Simulation summary

Within DFT (r2SCAN), Ca2AuZn4Ge3 in P-4m2, No. 115 is found to have a states at the Fermi level per eV per atom of its element (Ca 3d) of 0.24, a states at the Fermi level per eV per atom of its element (Au 5d) of 0.064, a states at the Fermi level per eV per atom of its element (Zn 3d) of 0.011, a states at the Fermi level per eV per atom of its element (Ge 4s) of 0.019 and a states at the Fermi level per eV per atom of its element (Ge 4p) of 0.32.
Na4ThNp3S8 in R-3m, No. 166 was studied in DFT (r2SCAN), where its states at the Fermi level per eV per atom of its element (Th 6d) equals 0.70, its states at the Fermi level per eV per atom of its element (Th 5f) equals 0.37, its states at the Fermi level per eV per atom of its element (Np 6d) equals 0.64, its states at the Fermi level per eV per atom of its element (Np 5f) equals 0.61 and its states at the Fermi level per eV per atom of its element (S 3p) equals 0.055.
Within DFT (r2SCAN), Zr8Ni3Ag in P4/mmm, No. 123 is found to have a states at the Fermi level per eV per atom of its element (Zr 4d) of 0.57, a states at the Fermi level per eV per atom of its element (Ni 3d) of 0.50 and a states at the Fermi level per eV per atom of its element (Ag 4d) of 0.041.
Within DFT (r2SCAN), Hf3CuZn2 in P4/mmm is found to have a states at the Fermi level per eV per atom of its element (Hf 5d) of 1.23, a states at the Fermi level per eV per atom of its element (Cu 3d) of 0.31 and a states at the Fermi level per eV per atom of its element (Zn 3d) of 0.017.